Computed values

| crystal | case | method | remark | E_ads before reaction (negative = bound) [eV] | energy of reaction between isolated reactants and isolated products [eV] | reaction energy at the most stable site found, from separated reactants to separated products [eV] | reaction energy ΔE, separated reactants → adsorbed products (before desorption) [eV] |
|---|---|---|---|---|---|---|---|
| α-cristobalite SiO2(101) with 4.9 single silanols per nm² | reaction O-Co(C5H5)* + HCOOH → O-Co(O2CH)* + CpH (co-reactant's ligand exchange; following O-H* + CoCp2 → O-Co(C5H5)* + CpH; the grafted Co is bonded to one O and one OH of the surface), 1.63 nm² cell | RPBE//r2SCAN+rVV10 | not checked against measurements; its electronic state is in doubt; the reference surface isn't in its lowest form | -0.46 | 0.04 | -0.02 | 0.19 |